Crystal, Space group, Case, Theory, Remark, Result
Co on the Si site at the (114)[1-10] symmetric tilt grain boundary in C11b WSi2, -, one solute per 0.82 nm² of boundary area, RPBE, not checked against measurements, impurity segregation energy at the most favourable site with respect to a substitutional lattice site in bulk WSi2 (negative = exothermic) -2.37 eV
amorphous phase of In-Ga-Zn-O with 1:1:2 cation stoichiometry, -, "Zn atom (bonded to 4 O; 3.84 Å from the defect) at an O vacancy holding two H (charge 0; as two H on metals; the missing O was bonded to 1 In, 1 Ga and 2 Zn; nearest metals In at 2.1 Å, Zn at 2.1 Å, Zn at 2.1 Å, Ga at 2.5 Å and Zn at 3.4 Å)", HSE06 on r2SCAN geometries, such values missed their lab check; a learned potential made the glass, ⁶⁷Zn quadrupolar coupling constant C_Q 21.7 MHz
MgO, -, "Mg-site Pd, q = +2, no scattering by free electrons or holes", r2SCAN + T-matrix and Boltzmann transport, this method missed its lab check on dopants that give free carriers; the defect's scattering is probably a little low, "phononic thermal conductivity at room temperature with 1 × 10¹⁷ defects per cubic centimeter 53.8 W/mK; lattice thermal conductivity κL (300 K, 1e18 defects/cm³) 53.5 W/mK; kL (300 K, defect conc. 1e19 cm⁻³) 51.5 W/mK; phononic thermal conductivity at room temperature with 1 × 10²⁰ defects per cubic centimeter 40.0 W/mK; phonon thermal conductivity at room temperature and a defect density of 1 × 10²¹ cm⁻³ 18.6 W/mK"
beta-Ga2O3, -, "O-site C complexed with an O vacancy, charge -1, spin 1/2, on the O site with 3 Ga at a mean 1.91 Å and the O site with 4 Ga at a mean 2.01 Å, about Cs symmetry, nucleus: O with 3 Ga at 1.83 to 1.93 Å, 1.86 Å from the atom with the most spin, mean of 2 alike", HSE06 hybrid DFT, this charge is never the stable one, spin-up minus spin-down p occupation in the atom's PAW sphere 0.051 electrons
zinc-blende SiC, -, "Cr in an interstitial position, q = +1, 5 unpaired spins", HSE06 hybrid DFT, -, interatomic separation r(Cr-C) for the 4 C atoms closest to Cr 1.97 Å; harmonic chromium–carbon stretch constant for the 4 closest carbon atoms 13.6 eV/Å²; interatomic separation r(Cr-Si) for the 6 Si atoms closest to Cr 2.32 Å; harmonic chromium–silicon stretch constant for the 6 closest silicon atoms 7.9 eV/Å²
V_O+H complex in a-GaZnO with Ga:Zn = 1:5, -, -, DD-PBE0, a learned potential made the glass; not checked against measurements, "σ of the lowest single-hop Em over sites (H transfer from metal to metal, charge +1) 0.56 eV"
transition state for the gas-phase ligand-exchange reaction RuHF4 + SiH4 → RuH2F3 + SiH3F, -, quartet state, ωB97X-D3(BJ), -, Si-F distance (forming bond) 1.85 Å; Mayer bond order of the forming Si-F bond 0.53
amorphous GaZnO_x (Ga/Zn = 1/1), -, "O atom (neighbours Ga at 1.84 Å (which has 4 O), Ga at 1.89 Å (4 O), Zn at 2.03 Å (4 O)), defect-free, melt-quenched sample 8", LAK ΔSCF on r2SCAN geometries, not checked against measurements; a learned potential made the glass, O 1s BE shift vs. mean O BE of the defect-free film 0.32 eV
Ti2AlN, P63/mmc, Re hopping between interstitial positions, r2SCAN meta-GGA, -, local magnetic moment on Re in the most stable configuration 0 μB; ground-state relaxation volume 13.1 Å^3; shortest Re–Al interatomic distance in the most stable configuration 2.33 Å; shortest Re–Ti interatomic distance in the most stable configuration 2.59 Å
cubic SrTiO3, -, Sr-site Rh, DD-RSH-CAM, a charge may not be stable, no-phonon line energy for hole trapping by the defect in charge state 0 2.81 eV; reorganization energy for hole capture by the q = 0 defect 1.45 eV; average phonon energy ⟨ħω⟩ for hole trapping at a defect of charge 0 64 meV; lower bound on the Huang–Rhys factor S for hole capture in charge state 0 22.6; classical barrier for nonradiative hole capture in charge state 0 0.32 eV; emission peak energy for radiative hole capture in charge state 0 1.37 eV
clean Al(111), -, "Al atom (in CH3Al; bonded to C, and to 3 Al of the surface) of the adsorbed product of the step AlMe2* → AlMe* + Me* (earlier: AlMe3 monomer dissociates at its bond to Me), coverage 0.91 × 10¹⁴ cm⁻²", PBEsol ΔSCF on r2SCAN+rVV10 geometries, "its lab check passed, but had no case like this; the product may have lower forms", BE(Al 2p3/2) relative to the Fermi edge with single-line experimental calibration 72.54 eV; ΔBE(Al 2p3/2) vs. the substrate peak -0.10 eV
α-quartz SiO2(10-10) with 7.6 vicinal silanols per nm², -, "etch step (*O)Si(OH)3 + H2O(g) → *OH + Si(OH)4(g) (H2O breaking the last Si-O back bond, with a neighbouring group of the surface as the proton's relay; once the site has reacted with 2 H2O), 1.31 nm² cell", HSE06-D3(BJ)//r2SCAN+rVV10, r2SCAN+rVV10 missed its lab check on barriers, activation barrier relative to the adsorbed reactants 2.03 eV; transition-state energy relative to the separated reactants 1.26 eV; activation energy of the reverse reaction starting from the adsorbed products 1.51 eV
clean m-HfO2(-111) surface with an adsorbed Re_3 cluster, -, adsorbed without reacting with the surface, DFT (PBEsol), the same calculation in r2SCAN+rVV10 missed its lab check; rests on an intact structure that is metastable against reacting with the surface; the flat form isn't level, E_upright/heaped − E_flat 0.28 eV
a bilayer of MoSiGeN4 (N-Si-N-Mo-N-Ge-N from the bottom) in AbBcBbA CaAbAaC stacking, -, "sites lettered from the bottom, anions in capitals", DFT-LDA, not checked against measurements, energy relative to AbBcBbA BcCaCcB stacking -6.39 meV per unit cell; vertical distance between the nearest atomic planes of adjacent layers 2.887 Å; potential step (top vacuum minus bottom vacuum) -1200.8 mV; frequency of the shearing vibration between rigid layers 17.9 cm⁻¹; rigid-layer breathing mode frequency 26.7 cm⁻¹
atomic H adsorbed on Co/Si-terminated CoSi(100) precovered with 1.9 (EtCp) per nm², -, slab area 1.56 × 10⁻¹⁴ cm² per cell, RPBE//rev-vdW-DF2, the same calculation in rev-vdW-DF2 missed its lab check on clean surfaces; the clean surface's cell may differ in width, change in adsorption energy relative to the clean surface (positive = weaker binding) 0.03 eV
amorphous InZnO_x (In/Zn = 1/5), -, "In atom (with a share of the trapped electrons; neighbours O at 2.03, 2.26, 2.27 and 2.37 Å; nearest metal Zn at 2.72 Å; 5.41 Å from the defect) at interstitial H (charge -1; as a hydroxyl; nearest metals Zn at 2.4 Å, Zn at 2.4 Å, Zn at 2.6 Å, Zn at 2.8 Å and In at 2.9 Å)", HSE06 on r2SCAN geometries, "such values missed their lab check, which had only other elements; a learned potential made the glass; it may ionize in a larger cell; metals trap two of the electrons, and in HSE06 such forms are almost never as stable as charge +1", QCC C_Q for In-115 -377 MHz; EFG asymmetry parameter η 0.32